First-principles data

## (101) face of alpha-cristobalite SiO2 carrying 4.9 hydroxyls per square nanometre as single silanols, C atom (in a molecule with no bond to the surface; bonded to 3 H and O) of intact adsorbed SiMe3(OMe), 0.61 nm⁻² coverage
r2SCAN ΔSCF on r2SCAN+rVV10 geometries results
remark: its lab check passed, but had no case like this
C 1s core-electron binding energy (CEBE) from the adsorbate-free substrate's vacuum level on a scale anchored to one measured line: 292.07 eV